{"formula": "(010)-oriented TiIrSi2 surface", "sg": "P2_1/m", "case": "d_slab = 6.0 Å", "xc": "PET-OMat-S (machine-learned potential)", "γ_surf [J/m^2]": 1.38}
{"formula": "(11-20)-oriented CuPt-ordered Ga0.5Al0.5As surface", "sg": "R3m", "case": "d_slab = 16.1 Å", "xc": "HSE06@PBE", "theoretical direct band gap [eV]": 1.832}
{"formula": "(11-20)-oriented CuPt-ordered InAs0.5Sb0.5 surface", "case": "d_slab = 6.7 Å", "xc": "PBEsol", "VBM depth below vacuum [eV]": 4.75}
{"formula": "(001)-oriented ordered Sc0.5Al0.5N surface", "sg": "I4_1/amd", "case": "d_slab = 8.4 Å", "xc": "PBEsol", "theoretical band gap [eV]": 1.23}